Formula & Case & Theory & Remark & Result \\
\hline
hydroxylated monoclinic HfO$_2$($\bar{1}$11) slab carrying 2.3 bridging and 2.3 terminal OH groups per square nanometer & band of the antisymmetric C-F stretch of CF bonded to C and two F (the higher in wavenumber of 2 such; one mode per cell) at the reacting site after the step OH* + CF3COOH → O2CCF3* + H2O, slab model with a cell area of 1.3 nm² & r2SCAN+rVV10 & the product may have lower forms & mean length of the stretching bonds 1.330 Å; Cartesian force constant between the bond's two atoms (along the bond) 26.5 eV/Å²; share of the named motion in the band 78 % \\
α-cristobalite SiO$_2$(101) with a single-silanol density of 4.9 nm⁻² & band of the O-H stretch of hydrogen-bonded OH bonded to Si (the higher in wavenumber of 2 such; one mode per cell) at the reacting site before the step Ge-O-H* + HfCl4 → Ge-O-HfCl3* + HCl (earlier: GeCl4 binds at O-H and loses Cl as HCl, then H2O replaces the grafted group's Cl with OH, releasing HCl (three times)), slab model with a cell area of 1.6 nm² & r2SCAN+rVV10 & - & mean length of the stretching bonds 0.971 Å; Cartesian force constant between the bond's two atoms (along the bond) 45.0 eV/Å²; hydrogen-bond length from H to O 1.96 Å \\
H/Si(110) (H-capped everywhere but the reacting site) & band of the symmetric Si-H stretch of SiH3 bonded to Ge (one mode per cell) at the reacting site after the step Si2H6(g) → SiH3* + SiH3* (at two bonded surface atoms (bare Si and bare Ge)), slab model with a cell area of 1.3 nm² & r2SCAN+rVV10 & the product may have lower forms & mean length of the stretching bonds 1.486 Å; Cartesian force constant between the bond's two atoms (along the bond) 16.6 eV/Å² \\
amorphous InGaZnO$_4$ surface with 6.9 OH groups per nm² & band of the antisymmetric Si-O stretch of O bonded to C and Si (mixed with the O-C stretch of CH2 bonded to C and O; skeletal bend at Si bonded to four O; one mode per cell) at the reacting site after the step O-H* + Si(OEt)4 → O-Si(OEt)3* + EtOH, slab model with a cell area of 1.2 nm² & r2SCAN+rVV10 & one small patch, and a learned potential made the glass; the product may have lower forms & mean length of the stretching bonds 1.643 Å; Cartesian force constant between the bond's two atoms (along the bond) 23.0 eV/Å²; share of the named motion in the band 41 % \\
clean (110) surface of molybdenum & band of the symmetric Mo-Si stretch of SiH bonded to three Mo (one mode per cell) at the reacting site before the step Cl* + SiH3* → SiH3Cl (earlier: SiH3Cl dissociates at its bond to Cl), slab model with a cell area of 1.1 nm² & GGA-PBEsol & - & mean length of the stretching bonds 2.528 Å \\
β-Si$_3$N$_4$(0001) with surface densities of 6.0 nm⁻² for NH$_2$ and 6.0 nm⁻² for NH & band of the antisymmetric N-H stretch of hydrogen-bonded NH2 bonded to Si (mixed with the antisymmetric N-H stretch of weakly hydrogen-bonded NH2 bonded to Si; one mode per cell) at the reacting site after the step Ru(dmbd)(CO)3 → Ru(dmbd)(CO)2* + CO (dmbd = 2,3-dimethylbutadiene), slab model with a cell area of 1.5 nm² & r2SCAN+rVV10 & the product may have lower forms & mean length of the stretching bonds 1.008 Å; Cartesian force constant between the bond's two atoms (along the bond) 42.7 eV/Å²; hydrogen-bond length from H to N or O 2.14 Å \\
hydroxylated (0001) surface of α-Al$_2$O$_3$ at a bridging OH coverage of 15.3 nm⁻² & band of the O-H stretch of hydrogen-bonded OH bonded to two Al and Ti (the lower in wavenumber of 2 such; one mode per cell) at the reacting site after the step O-SiMe3* + TiCl4 → O-TiCl3* + SiMe3Cl (earlier: SiMe3(NMe2) binds at O-H and loses NMe2 as HNMe2), slab model with a cell area of 1.4 nm² & GGA-PBEsol & the product may have lower forms & mean length of the stretching bonds 1.000 Å \\
bare Ru(0001) & band of the C-H stretch of CH3 bonded to N (the 2nd highest in wavenumber of 4 such; 4 modes per cell) at the reacting site after the step Ti(NMe2)4 → Ti(NMe2)3* + NMe2*, 1.0 nm² cell & GGA-PBEsol & the product may have lower forms & mean length of the stretching bonds 1.113 Å \\
clean (111) surface of rhodium & band of the Rh-C stretch of CH2 bonded to C and Rh (one mode per cell) at the reacting site after the step ZnEt2 → ZnEt* + Et*, slab model with a cell area of 1.0 nm² & rev-vdW-DF2 & the product may have lower forms & mean length of the stretching bonds 2.099 Å \\